Simulation summary

When ZnMoTeO6 in P21212 is calculated with r²SCAN+rVV10, the zinc phonon band centre is 161 1/cm, the molybdenum phonon band centre is 283 1/cm, the tellurium phonon band centre is 183 1/cm and the oxygen phonon band centre is 432 1/cm.